Computed values

Task: estimate the r2SCAN result for Ga3 In2 P3 S3 (Pmm2).
Answer: electron density of states mass 0.18 m_e, effective density of conduction states at 300 K 2e+18 per cm³, distance to the next conduction band 0.27 eV, hole mass 1.3 m_e, hole density of states mass 2.7 m_e and effective density of valence states at 300 K 1.1e+20 per cm³

Task: estimate the r²SCAN+rVV10 result for C14H15BrN2O2 (C2).
Answer: energy above hull 216 meV/atom, cohesive energy 4.86 eV/atom and density 1.64 g/cm³